{"formula": "W(110), with half a layer of O in threefold hollows (2×1)", "case": "bis(ethylcyclopentadienyl)ruthenium adsorbed on a full inhibitor layer of aniline (bound by aniline → C6H6N* + ½ H2; 3.5 per nm²), 1.70 nm² cell", "xc": "r²SCAN+rVV10", "remark": "not checked against measurements", "ΔE_ads for the molecularly adsorbed state (negative = stable) [eV]": -0.57}
{"formula": "a-HfO2 slab with 6.7 surface OH per nm²", "case": "(cyclopentadienyl)tris(dimethylamido)hafnium adsorbed on a full inhibitor layer of 1,3-dimethylimidazol-2-ylidene (bound by IMe + H* → C5H9N2*; 0.8 per nm²), surface cell area 1.19 nm², p = 10 Pa", "xc": "transition-state theory on rev-vdW-DF2//r²SCAN+rVV10", "remark": "not checked against measurements; it binds more strongly between the inhibitors; one patch of a glass that a learned potential made; with estimated vibrations", "log10 θeq of the intact molecule at 250 °C, neglecting reactions": -9.6}
{"formula": "(2×2) oxygen-covered Ru(0001) surface (¼ ML in threefold hcp sites)", "case": "reaction HfCl4 → HfCl3* + Cl* at a full inhibitor layer of butanethiol (bound by BuSH → C4H9S* + ½ H2; 5.7 per nm²), less one molecule per cell,, surface cell area 1.76 nm², p = 10 Pa", "xc": "transition-state theory on rev-vdW-DF2//r²SCAN+rVV10", "remark": "not checked against measurements; from a constrained structure, not a true saddle; the inhibitors move aside, over an unknown barrier; the reference layer relaxed to a lower form; the top may be a constrained point on the way into the layer; with estimated vibrations", "Arrhenius activation energy for reaction from the adsorbed state (250 °C) [eV]": 0.92, "log10 k_fwd (k_fwd in s⁻¹, adsorbed reactant) at 250 °C": 3.2, "log kb (base 10, backward reaction, s⁻¹) at 250 °C": 4.1, "log₁₀ of the forward reaction rate per surface site (s⁻¹) at 250 °C, back reaction ignored": -7.0}
{"formula": "bare NiAl(110)", "case": "reaction HfCl4 → HfCl3* + Cl* at a full inhibitor layer of butanethiol (bound by BuSH → C4H9S* + ½ H2; 6.5 per nm²), 0.92 nm² cell, gas at 10 Pa", "xc": "transition-state theory on optB88-vdW//r²SCAN+rVV10", "remark": "not checked against measurements; an inhibitor lifts off the surface, over an unknown barrier; from a constrained structure, not a true saddle; includes a rearrangement of the surface; its electronic state is in doubt; the inhibitors move aside, over an unknown barrier; with estimated vibrations", "log10 k_fwd (k_fwd in s⁻¹, adsorbed reactant) at 250 °C": -16.1}